First-principles data

With PBE, we obtain for hexagonal ordered W0.5Mo0.5N (P-6m2, No. 187) a lowest zone-centre optic mode frequency (negative when imaginary) of 107.4 cm⁻¹. Calculations on 4H-Ge (P63/mmc) with LDA yield a lowest zone-centre optic mode frequency (negative when imaginary) of 49.92 cm⁻¹. With MACE-MPA-0+D3(BJ) (machine-learned potential), we obtain for InS (R3m) a lowest zone-centre optic mode frequency (negative when imaginary) of 54.19 cm⁻¹. Calculations on Al2PAs (R3m) (+2.4% biaxial strain in the (0001) plane) with PBEsol yield a lowest zone-centre optic mode frequency (negative when imaginary) of 87.35 cm⁻¹ and a mean electronic dielectric constant ε∞ of 9.105. Calculations on tetragonal SnO2 (P4_2/nmc, No. 137) with LAK yield a lowest zone-centre optic mode frequency (negative when imaginary) of -44.00 cm⁻¹. With r²SCAN, we obtain for cubic antiperovskite Na3OCl (+1% isotropic strain within the (001) plane) a lowest zone-centre optic mode frequency (negative when imaginary) of 70.04 cm⁻¹, a mean electronic dielectric constant ε∞ of 2.652, a directionally averaged long-wavelength refractive index of 1.629 and a double refraction (ne − no) of -0.003. Calculations on an atomically thin sheet of GeSe with PBEsol yield a lowest zone-centre optic mode frequency (negative when imaginary) of 70.82 cm⁻¹. Calculations on trigonal Li2ScAlO4 (P-3m1, No. 164) with rigid-ion Morse (force field) yield a lowest zone-centre optic mode frequency (negative when imaginary) of -137.5 cm⁻¹. Calculations on tetragonal CuCoAl2 (P4/mmm, No. 123) with LDA yield a lowest zone-centre optic mode frequency (negative when imaginary) of 158.7 cm⁻¹. With MACE-MPA-0 (machine-learned potential), we obtain for an atomically thin sheet of WS2 (uniaxial strain εxx = +1%, x ∥ shortest lattice vector) a lowest zone-centre optic mode frequency (negative when imaginary) of 260.1 cm⁻¹. With SevenNet-l3i5 (machine-learned potential), we obtain for InNO4 (P3221) a lowest zone-centre optic mode frequency (negative when imaginary) of -60.37 cm⁻¹. With MACE-MPA-0 (machine-learned potential), we obtain for cubic Na3As (Fm-3m, No. 225) a lowest zone-centre optic mode frequency (negative when imaginary) of 94.32 cm⁻¹. With r²SCAN, we obtain for Sr2PdO3 (Immm) (+1.2% biaxial strain in the (001) plane) a lowest zone-centre optic mode frequency (negative when imaginary) of -56.06 cm⁻¹. Calculations on cubic ZrW2 (Fd-3m, No. 227) (-1.2% isotropic strain within the (001) plane) with EAM (force field) yield a lowest zone-centre optic mode frequency (negative when imaginary) of 85.73 cm⁻¹. Calculations on WMoO6 (P4cc) with SevenNet-0 (machine-learned potential) yield a lowest zone-centre optic mode frequency (negative when imaginary) of -59.41 cm⁻¹. Calculations on InGa2AlP4 (P-4m2) with PBEsol yield a lowest zone-centre optic mode frequency (negative when imaginary) of 68.14 cm⁻¹, a mean electronic dielectric constant ε∞ of 10.23 and a directionally averaged long-wavelength refractive index of 3.198. Calculations on orthorhombic InAlAsSb (Pmm2, No. 25) (+1.2% strain applied along the [001] axis) with MACE-MPA-0+D3(BJ) (machine-learned potential) yield a lowest zone-centre optic mode frequency (negative when imaginary) of 53.56 cm⁻¹. Calculations on tetragonal WGeSi (I4mm, No. 107) ((001)-plane biaxial strain: +1.5%, cell clamped out of plane) with PBE yield a lowest zone-centre optic mode frequency (negative when imaginary) of 163.9 cm⁻¹. Calculations on trigonal Sn3PtS8 (P-3m1, No. 164) with rVV10 yield a lowest zone-centre optic mode frequency (negative when imaginary) of 19.69 cm⁻¹. Calculations on rocksalt LaP (Fm-3m, No. 225) (-1.2% isotropic strain within the (001) plane) with RPBE yield a lowest zone-centre optic mode frequency (negative when imaginary) of 130.7 cm⁻¹. Calculations on tetragonal Ge2CO2 (I-4m2, No. 119) (-2.4% isotropic strain within the (001) plane) with PBE+D3(BJ) yield a lowest zone-centre optic mode frequency (negative when imaginary) of 163.6 cm⁻¹ and a mean electronic dielectric constant ε∞ of 4.750. Calculations on orthorhombic Pd2CuSn (Pmm2, No. 25) with MACE-MPA-0 (machine-learned potential) yield a lowest zone-centre optic mode frequency (negative when imaginary) of 70.34 cm⁻¹. Calculations on tetragonal ScPO4 (I-4, No. 82) (in the unit cell of AlPO4) with MACE-MPA-0 (machine-learned potential) yield a lowest zone-centre optic mode frequency (negative when imaginary) of 102.3 cm⁻¹. With r²SCAN, we obtain for SnSi2GeO8 (P1) a lowest zone-centre optic mode frequency (negative when imaginary) of 76.65 cm⁻¹, a mean electronic dielectric constant ε∞ of 2.588 and a directionally averaged long-wavelength refractive index of 1.609.